With PBE, we obtain for YNi3Rh2 [P6/mmm, No. 191] (remark: doubtful) a mean atomic volume of 15.2 A^3/atom.
Calculations on a two-dimensional crystal of 3R-molybdenum(IV) selenide [R3m, No. 160] (2L) with PBE+D3(BJ) (remark: doubtful) yield an electron affinity of 3.95 eV.
Calculations on antiperovskite Ti3InC with WC yield a density of states within about 0.4 eV of the Fermi energy of 0.715 states/eV per atom.
Calculations on PtSeTe [P3m1, No. 156] with r2SCAN+rVV10 yield a density of states within about 0.4 eV of the Fermi energy of 0.297 states/eV per atom.
With r2SCAN+D3(BJ)-ATM, we obtain for Al2Cu [Cmcm, No. 63] a density of states within about 0.2 eV of the Fermi energy of 0.341 states/eV per atom.
Calculations on WTiRu2O8 [Cmm2] with r2SCAN (remark: doubtful: it includes the strain energy of another functional's geometry) yield a ΔEf of -2.01 eV atom⁻¹.
Calculations on the neutral point defect O_i in elemental mercury [P6/mmm, No. 191] (27-site supercell) with PBE yield a density of states within about 0.4 eV of the Fermi energy of 0.192 states/eV per atom.
With HSE06@PBE, we obtain for the (001) facet of ordered Ge0.5Sn0.5O2 [P2_1/c, No. 14] (d_slab = 10.3 Å) an ionisation energy of 8.62 eV.
Calculations on the (101) facet of L10 iron platinum (d_slab = 8.7 Å) with PBEsol yield a density of states within about 0.2 eV of the Fermi energy of 0.933 states/eV per atom, a DOS spin polarization near EF of -55.10 % and a highest spin magnetic moment among all atomic sites of 2.985 μB.
Calculations on the (010) facet of ordered AlAs0.25Sb0.75 [Cm, No. 8] (d_slab = 8.6 Å) with LDA (remark: doubtful: it includes the strain energy of another functional's geometry) yield a surface formation energy of 0.72 J/m2.
With LDA, we obtain for the point defect Ge_N in Al3NO3 [R-3m, No. 166] (sublattice concentration 1/4) a calculated max. energy gap near EF of 0.669 eV and a calculated HOMO-LUMO gap of 0.000 eV.
With PBE, we obtain for K2WBr3Cl3 [Fmm2, No. 42] (remark: doubtful: the cell and its end members may not have kept one structure) an energy of mixing ΔE_mix (reference states: K2WCl6 and K2WBr6, both in space group Fm-3m) of 2.608 meV/atom.